{"formula": "film of Fm-3m titanium nitride (100) on I4/mmm titanium trialuminide (001), lattice match 2", "xc": "r2SCAN+rVV10", "work of separation [J/m²]": 2.23, "shortest distance across [Å]": 2.09, "contact potential [eV]": -1.52}
{"formula": "ScCoNi2Be2", "sg": "No. 65", "xc": "r²SCAN", "largest atomic moment [μB]": 1.27, "magnetisation [T]": 0.20, "size of the spin polarisation at Fermi level [%]": 2, "lead of parallel spins over the best other order [meV per magnetic atom]": 4.9}
{"formula": "film of Pnma antimony selenide (100) on Pbam lead zirconate (100)", "xc": "r2SCAN+rVV10", "work of separation [J/m²]": 0.620, "shortest distance across [Å]": 1.97, "interface dipole [eV]": 0.628}
{"formula": "film of Fm-3m diiridium phosphide (100) on P4/mbm Mo3B2(100)", "xc": "r2SCAN+rVV10", "work of separation [J/m²]": 5.87, "shortest distance across [Å]": 2.10, "contact potential [eV]": 0.600}